DFT results

Crystal & Symmetry & Case & Theory & Mean electron mass [electron masses] \\
\hline
NaNbWO₆ & P-42₁m, #113 & ε_biax = -0.5% in the (001) plane & GGA-PBEsol & 0.86 \\
CdAt₂ & I-42d, #122 & - & r²SCAN & 0.22 \\
Rb₂CaSnTe₄ & I-42m, #121 & - & GGA-PBEsol & 0.38 \\
CsZnP & P-6m2, #187 & -2.4% uniaxial strain parallel to [1-100] & PBEsol+D3(BJ) & 0.33 \\
Ba₄Bi₂Se & I4/mmm, #139 & - & r²SCAN & 0.12 \\
scheelite-type strontium molybdate & I4₁/a, #88 & at 8 GPa & r²SCAN & 2.81 \\
Cs2Sn2O5 & C2/m & - & GGA-PBEsol & 0.33 \\
RhC6N6H3 & P-31m & -2.4% biaxial strain in the (0001) plane & HSE06 & 2.05 \\